Computed values

[r²SCAN+rVV10 on rescaled r²SCAN geometries] PtAl2 in Fm-3m, interstitial N, under 1 bar of N2, if no compound forms (remark: not checked against measurements; a lower, broken-up form of the interstitial isn't counted): log10 of the solubility in N atoms per host atom (100 °C) = -18.9, log10 of the solubility in N atoms per host atom (400 °C) = -12.3, log10 of the solubility in N atoms per host atom (800 °C) = -9.1